Computed values

formula	symmetry	system	theory	remark	result
Ba2SrAg6	P-31m	-	DFT-r2SCAN	-	lattice parameter along the a axis 8.372 Å; lattice constant c 4.253 Å
Zn2Cu7Sc3	R-3m, #166	-	DFT-HSE06	-	formation energy -0.20 eV per atom
CaMg5P4	P-3m1	(11-20) surface, 8.4 Å film	DFT-r2SCAN	-	ionisation energy 4.55 eV
CuIrLaCa	Amm2, #38	(010) slab, 10.1 Å thin film	PET-OMat-S (machine-learned potential)	-	surface energy σ 0.97 J m-2
Zn3MgS2Se2	R3m, #160	-	DFT-r2SCAN	-	theoretical max. energy gap near EF 2.074 eV; theoretical E_LUMO − E_HOMO 2.074 eV
Y6AsSb5	C2/m, #12	-	DFT-PBEsol	-	formation energy -1.26 eV per atom
1T-TiS2	-	substitutional Pd impurity at the Ti site (Pd_Ti), 1 out of 9	r²SCAN+rVV10	-	substitution energy E_sub 4.22 eV
Sr2PbB3P3O15	C2	-	DFT-PBEsol	doubtful	electron band mass 2.16 m₀